compound & space group & method & remark & result \\
\hline
C15 MgCu$_2$ (311) surface & - & r²SCAN & - & non-dissociative H$_2$O adsorption energy with the r2SCAN functional -0.81 eV \\
trigonal BaThPd$_2$P$_2$ (0001) surface & P-3m1 & r²SCAN & on (0001), S next to Ba, H to P & r2SCAN dissociative adsorption energy of H$_2$S (adjacent fragments) -1.93 eV \\
cubic Ni$_7$Si & Fm-3m & r²SCAN & - & K$_0$ 227 GPa \\
BaMgO2 & Cmcm & the study of doping limits (r2SCAN, against HSE06's band edges) & - & n-type doping limit below the conduction band minimum -0.15 eV \\